Formula & Symmetry & Theory & 2p orbital population per C atom (occupied states) & C 2p-band center vs. VBM (occupied states) [eV] & 2p orbital population per F atom (occupied states) & F 2p-band center vs. VBM (occupied states) [eV] \\
\hline
C18F16 & P-1, no. 2 & r2SCAN+rVV10 & 2.3 & -5.73 & 5.2 & -5.91 \\